DFT results

According to Boltzmann equation in the hybrid HSE06, with As's mass set to 31, Sn2Zn2AsP3 [C2] (temperature: 300, mass of: As, mass: 31.0) has a mean lattice thermal conductivity at 300 K by the Boltzmann equation in HSE06, with one element's mass changed of 34.57 W/(m K), a lattice thermal conductivity in its best direction at 300 K by the Boltzmann equation in HSE06, with one element's mass changed of 37.11 W/(m K), a lattice thermal conductivity in its worst direction at 300 K by the Boltzmann equation in HSE06, with one element's mass changed of 32.07 W/(m K), a ratio of the best direction's lattice thermal conductivity to the worst's at 300 K by the Boltzmann equation in HSE06, with one element's mass changed of 1.16, a mean lattice thermal conductivity with one isotope of each element at 300 K by the Boltzmann equation in HSE06, with one element's mass changed of 38.80 W/(m K) and a mean width of the phonons, as a share of their frequency, at 300 K by the Boltzmann equation in HSE06, with one element's mass changed of 0.37 %.
According to Boltzmann equation in the hybrid HSE06, with Sr's mass set to 40.1, Nb2SrO6 [Pbcn] (temperature: 300, mass of: Sr, mass: 40.1) has a mean lattice thermal conductivity at 300 K by the Boltzmann equation in HSE06, with one element's mass changed of 3.16 W/(m K), a lattice thermal conductivity in its best direction at 300 K by the Boltzmann equation in HSE06, with one element's mass changed of 4.70 W/(m K), a lattice thermal conductivity in its worst direction at 300 K by the Boltzmann equation in HSE06, with one element's mass changed of 2.13 W/(m K), a ratio of the best direction's lattice thermal conductivity to the worst's at 300 K by the Boltzmann equation in HSE06, with one element's mass changed of 2.21, a mean lattice thermal conductivity with one isotope of each element at 300 K by the Boltzmann equation in HSE06, with one element's mass changed of 3.18 W/(m K) and a mean width of the phonons, as a share of their frequency, at 300 K by the Boltzmann equation in HSE06, with one element's mass changed of 2.23 %.
At the Boltzmann equation in the hybrid HSE06, with Mg's mass set to 65.4 level, MgZnSeS [P3m1] (temperature: 300, mass of: Mg, mass: 65.4) shows a mean lattice thermal conductivity at 300 K by the Boltzmann equation in HSE06, with one element's mass changed of 15.79 W/(m K), a lattice thermal conductivity in its best direction at 300 K by the Boltzmann equation in HSE06, with one element's mass changed of 17.16 W/(m K), a lattice thermal conductivity in its worst direction at 300 K by the Boltzmann equation in HSE06, with one element's mass changed of 13.05 W/(m K), a ratio of the best direction's lattice thermal conductivity to the worst's at 300 K by the Boltzmann equation in HSE06, with one element's mass changed of 1.31, a mean lattice thermal conductivity with one isotope of each element at 300 K by the Boltzmann equation in HSE06, with one element's mass changed of 16.73 W/(m K) and a mean width of the phonons, as a share of their frequency, at 300 K by the Boltzmann equation in HSE06, with one element's mass changed of 1.30 %.
At the Boltzmann equation in the hybrid HSE06, with S's mass set to 79 level, 8H-ZnS [P6_3mc] (temperature: 300, grain: 20, mass of: S, mass: 79.0) shows a mean lattice thermal conductivity at 300 K by the Boltzmann equation in HSE06, with one element's mass changed of 19.24 W/(m K), a lattice thermal conductivity in its best direction at 300 K by the Boltzmann equation in HSE06, with one element's mass changed of 20.93 W/(m K), a lattice thermal conductivity in its worst direction at 300 K by the Boltzmann equation in HSE06, with one element's mass changed of 15.88 W/(m K), a ratio of the best direction's lattice thermal conductivity to the worst's at 300 K by the Boltzmann equation in HSE06, with one element's mass changed of 1.32, a mean lattice thermal conductivity with one isotope of each element at 300 K by the Boltzmann equation in HSE06, with one element's mass changed of 20.34 W/(m K) and a mean width of the phonons, as a share of their frequency, at 300 K by the Boltzmann equation in HSE06, with one element's mass changed of 0.68 %.
At the Boltzmann equation in the hybrid HSE06, with Sr's mass set to 24.3 level, Mg2SrN2 [P-3m1] (temperature: 300, mass of: Sr, mass: 24.3) shows a mean lattice thermal conductivity at 300 K by the Boltzmann equation in HSE06, with one element's mass changed of 14.05 W/(m K), a lattice thermal conductivity in its best direction at 300 K by the Boltzmann equation in HSE06, with one element's mass changed of 15.01 W/(m K), a lattice thermal conductivity in its worst direction at 300 K by the Boltzmann equation in HSE06, with one element's mass changed of 12.15 W/(m K), a ratio of the best direction's lattice thermal conductivity to the worst's at 300 K by the Boltzmann equation in HSE06, with one element's mass changed of 1.24, a mean lattice thermal conductivity with one isotope of each element at 300 K by the Boltzmann equation in HSE06, with one element's mass changed of 14.33 W/(m K) and a mean width of the phonons, as a share of their frequency, at 300 K by the Boltzmann equation in HSE06, with one element's mass changed of 1.65 %.
According to Boltzmann equation in the hybrid HSE06, with Li's mass set to 23, MgLiBN2 [I-4m2] (temperature: 300, mass of: Li, mass: 23.0) has a mean lattice thermal conductivity at 300 K by the Boltzmann equation in HSE06, with one element's mass changed of 24.12 W/(m K), a lattice thermal conductivity in its best direction at 300 K by the Boltzmann equation in HSE06, with one element's mass changed of 26.55 W/(m K), a lattice thermal conductivity in its worst direction at 300 K by the Boltzmann equation in HSE06, with one element's mass changed of 19.26 W/(m K), a ratio of the best direction's lattice thermal conductivity to the worst's at 300 K by the Boltzmann equation in HSE06, with one element's mass changed of 1.38, a mean lattice thermal conductivity with one isotope of each element at 300 K by the Boltzmann equation in HSE06, with one element's mass changed of 25.45 W/(m K) and a mean width of the phonons, as a share of their frequency, at 300 K by the Boltzmann equation in HSE06, with one element's mass changed of 1.27 %.
At the Boltzmann equation in the hybrid HSE06, with Sn's mass set to 63.5 level, SnCrAsO6 [P4_2nm] (temperature: 300, mass of: Sn, mass: 63.5) (remark: without scattering by spins) shows a mean lattice thermal conductivity at 300 K by the Boltzmann equation in HSE06, with one element's mass changed of 34.86 W/(m K), a lattice thermal conductivity in its best direction at 300 K by the Boltzmann equation in HSE06, with one element's mass changed of 42.28 W/(m K), a lattice thermal conductivity in its worst direction at 300 K by the Boltzmann equation in HSE06, with one element's mass changed of 31.14 W/(m K), a ratio of the best direction's lattice thermal conductivity to the worst's at 300 K by the Boltzmann equation in HSE06, with one element's mass changed of 1.36, a mean lattice thermal conductivity with one isotope of each element at 300 K by the Boltzmann equation in HSE06, with one element's mass changed of 35.40 W/(m K) and a lattice thermal conductivity along a at 300 K by the Boltzmann equation in HSE06, with one element's mass changed of 31.14 W/(m K).
At the Boltzmann equation in the hybrid HSE06, with Mg's mass set to 112 level, Ga2Mg2Te5 [C2] (temperature: 300, grain: 50, mass of: Mg, mass: 112.0) shows a mean lattice thermal conductivity at 300 K by the Boltzmann equation in HSE06, with one element's mass changed of 2.97 W/(m K), a lattice thermal conductivity in its best direction at 300 K by the Boltzmann equation in HSE06, with one element's mass changed of 3.74 W/(m K), a lattice thermal conductivity in its worst direction at 300 K by the Boltzmann equation in HSE06, with one element's mass changed of 2.39 W/(m K), a ratio of the best direction's lattice thermal conductivity to the worst's at 300 K by the Boltzmann equation in HSE06, with one element's mass changed of 1.57, a mean lattice thermal conductivity with one isotope of each element at 300 K by the Boltzmann equation in HSE06, with one element's mass changed of 3.01 W/(m K) and a mean width of the phonons, as a share of their frequency, at 300 K by the Boltzmann equation in HSE06, with one element's mass changed of 1.26 %.
According to Boltzmann equation in the hybrid HSE06, with In's mass set to 300, InMg2N [P6_3/mmc] (temperature: 300, mass of: In, mass: 300.0) (remark: without scattering by electrons; metallic, and in good metals electrons carry most of the heat; the lattice part leaves out scattering by electrons, so may be too high) has a mean lattice thermal conductivity at 300 K by the Boltzmann equation in HSE06, with one element's mass changed of 7.54 W/(m K), a lattice thermal conductivity in its best direction at 300 K by the Boltzmann equation in HSE06, with one element's mass changed of 10.37 W/(m K), a lattice thermal conductivity in its worst direction at 300 K by the Boltzmann equation in HSE06, with one element's mass changed of 1.86 W/(m K), a ratio of the best direction's lattice thermal conductivity to the worst's at 300 K by the Boltzmann equation in HSE06, with one element's mass changed of 5.58, a mean lattice thermal conductivity with one isotope of each element at 300 K by the Boltzmann equation in HSE06, with one element's mass changed of 7.95 W/(m K) and a lattice thermal conductivity along a at 300 K by the Boltzmann equation in HSE06, with one element's mass changed of 10.37 W/(m K).
At the Boltzmann equation in the hybrid HSE06, with Ru's mass set to 31 level, beta-RuP4 (temperature: 300, mass of: Ru, mass: 31.0) shows a mean lattice thermal conductivity at 300 K by the Boltzmann equation in HSE06, with one element's mass changed of 45.94 W/(m K), a lattice thermal conductivity in its best direction at 300 K by the Boltzmann equation in HSE06, with one element's mass changed of 48.82 W/(m K), a lattice thermal conductivity in its worst direction at 300 K by the Boltzmann equation in HSE06, with one element's mass changed of 43.26 W/(m K), a ratio of the best direction's lattice thermal conductivity to the worst's at 300 K by the Boltzmann equation in HSE06, with one element's mass changed of 1.13, a mean lattice thermal conductivity with one isotope of each element at 300 K by the Boltzmann equation in HSE06, with one element's mass changed of 46.36 W/(m K) and a mean width of the phonons, as a share of their frequency, at 300 K by the Boltzmann equation in HSE06, with one element's mass changed of 0.22 %.
At the Boltzmann equation in the hybrid HSE06, with Sn's mass set to 72.6 level, SnZn2GeP4 [I-4] (temperature: 300, grain: 20, mass of: Sn, mass: 72.6) shows a mean lattice thermal conductivity at 300 K by the Boltzmann equation in HSE06, with one element's mass changed of 35.01 W/(m K), a lattice thermal conductivity in its best direction at 300 K by the Boltzmann equation in HSE06, with one element's mass changed of 35.04 W/(m K), a lattice thermal conductivity in its worst direction at 300 K by the Boltzmann equation in HSE06, with one element's mass changed of 35.00 W/(m K), a ratio of the best direction's lattice thermal conductivity to the worst's at 300 K by the Boltzmann equation in HSE06, with one element's mass changed of 1.00, a mean lattice thermal conductivity with one isotope of each element at 300 K by the Boltzmann equation in HSE06, with one element's mass changed of 37.24 W/(m K) and a mean width of the phonons, as a share of their frequency, at 300 K by the Boltzmann equation in HSE06, with one element's mass changed of 0.77 %.
At the Boltzmann equation in the hybrid HSE06, with N's mass set to 28 level, MoYN3 [C2/c] (temperature: 300, mass of: N, mass: 28.0) shows a mean lattice thermal conductivity at 300 K by the Boltzmann equation in HSE06, with one element's mass changed of 6.02 W/(m K), a lattice thermal conductivity in its best direction at 300 K by the Boltzmann equation in HSE06, with one element's mass changed of 8.53 W/(m K), a lattice thermal conductivity in its worst direction at 300 K by the Boltzmann equation in HSE06, with one element's mass changed of 4.42 W/(m K), a ratio of the best direction's lattice thermal conductivity to the worst's at 300 K by the Boltzmann equation in HSE06, with one element's mass changed of 1.93, a mean lattice thermal conductivity with one isotope of each element at 300 K by the Boltzmann equation in HSE06, with one element's mass changed of 6.05 W/(m K) and a mean width of the phonons, as a share of their frequency, at 300 K by the Boltzmann equation in HSE06, with one element's mass changed of 1.46 %.
At the Boltzmann equation in the hybrid HSE06, with Zn's mass set to 112.4 level, AgZn2AlS4 [I-42m] (temperature: 300, mass of: Zn, mass: 112.4) shows a mean lattice thermal conductivity at 300 K by the Boltzmann equation in HSE06, with one element's mass changed of 5.16 W/(m K), a lattice thermal conductivity in its best direction at 300 K by the Boltzmann equation in HSE06, with one element's mass changed of 5.65 W/(m K), a lattice thermal conductivity in its worst direction at 300 K by the Boltzmann equation in HSE06, with one element's mass changed of 4.17 W/(m K), a ratio of the best direction's lattice thermal conductivity to the worst's at 300 K by the Boltzmann equation in HSE06, with one element's mass changed of 1.36, a mean lattice thermal conductivity with one isotope of each element at 300 K by the Boltzmann equation in HSE06, with one element's mass changed of 5.23 W/(m K) and a mean width of the phonons, as a share of their frequency, at 300 K by the Boltzmann equation in HSE06, with one element's mass changed of 2.32 %.
According to Boltzmann equation in the hybrid HSE06, with Lu's mass set to 45, Ga8Os3Lu3Sb [Pm-3m] (temperature: 300, mass of: Lu, mass: 45.0) (remark: without scattering by electrons; metallic, and in good metals electrons carry most of the heat; the lattice part leaves out scattering by electrons, so may be too high) has a mean lattice thermal conductivity at 300 K by the Boltzmann equation in HSE06, with one element's mass changed of 3.43 W/(m K), a lattice thermal conductivity in its best direction at 300 K by the Boltzmann equation in HSE06, with one element's mass changed of 3.43 W/(m K), a lattice thermal conductivity in its worst direction at 300 K by the Boltzmann equation in HSE06, with one element's mass changed of 3.43 W/(m K), a ratio of the best direction's lattice thermal conductivity to the worst's at 300 K by the Boltzmann equation in HSE06, with one element's mass changed of 1.00, a mean lattice thermal conductivity with one isotope of each element at 300 K by the Boltzmann equation in HSE06, with one element's mass changed of 3.44 W/(m K) and a lattice thermal conductivity along a at 300 K by the Boltzmann equation in HSE06, with one element's mass changed of 3.43 W/(m K).
According to Boltzmann equation in the hybrid HSE06, with K's mass set to 133, HgK2Se2 [I4/mmm] (temperature: 300, mass of: K, mass: 133.0) has a mean lattice thermal conductivity at 300 K by the Boltzmann equation in HSE06, with one element's mass changed of 0.87 W/(m K), a lattice thermal conductivity in its best direction at 300 K by the Boltzmann equation in HSE06, with one element's mass changed of 0.91 W/(m K), a lattice thermal conductivity in its worst direction at 300 K by the Boltzmann equation in HSE06, with one element's mass changed of 0.79 W/(m K), a ratio of the best direction's lattice thermal conductivity to the worst's at 300 K by the Boltzmann equation in HSE06, with one element's mass changed of 1.15, a mean lattice thermal conductivity with one isotope of each element at 300 K by the Boltzmann equation in HSE06, with one element's mass changed of 0.87 W/(m K) and a mean width of the phonons, as a share of their frequency, at 300 K by the Boltzmann equation in HSE06, with one element's mass changed of 5.38 %.
According to Boltzmann equation in the hybrid HSE06, with Hg's mass set to 112.4, HgCu2GeTe2Se2 [C2] (temperature: 300, mass of: Hg, mass: 112.4) (remark: k-mesh untested) has a mean lattice thermal conductivity at 300 K by the Boltzmann equation in HSE06, with one element's mass changed of 2.41 W/(m K), a lattice thermal conductivity in its best direction at 300 K by the Boltzmann equation in HSE06, with one element's mass changed of 2.59 W/(m K), a lattice thermal conductivity in its worst direction at 300 K by the Boltzmann equation in HSE06, with one element's mass changed of 2.08 W/(m K), a ratio of the best direction's lattice thermal conductivity to the worst's at 300 K by the Boltzmann equation in HSE06, with one element's mass changed of 1.24, a mean lattice thermal conductivity with one isotope of each element at 300 K by the Boltzmann equation in HSE06, with one element's mass changed of 2.43 W/(m K) and a lattice thermal conductivity along a at 300 K by the Boltzmann equation in HSE06, with one element's mass changed of 2.31 W/(m K).